Computed values

| Formula | Symmetry | Method | Result |
|---|---|---|---|
| BaCa3Pt intermetallic | Pm-3m, #221 | DFT (r2SCAN) | bulk elastic modulus 28 GPa |
| Sr2Ag intermetallic | C2/m, #12 | DFT (r2SCAN) | formation energy from the elements -0.19 eV/atom |
| FeRu2Ir | Pnma | DFT (r2SCAN) | (ρλ)_max (worst transport axis) 17.7 ×10⁻¹⁶ Ω m² |
| Ca2V3O8 | P63 | r2SCAN+U | average Bader charge of Ca 1.60 e; average Bader charge of V 2.19 e; average Bader charge of O -1.22 e |